Computed values

Ti2Cr [No. 63], 8 GPa
functional: HSE12
remark: without LO-TO splitting
highest optical phonon frequency at Γ: 346 1/cm

ordered PtSe1.2Te0.8 [No. 156]
functional: optB86b-vdW
density of states within about 0.4 eV of the Fermi energy: 0.347 states/eV per atom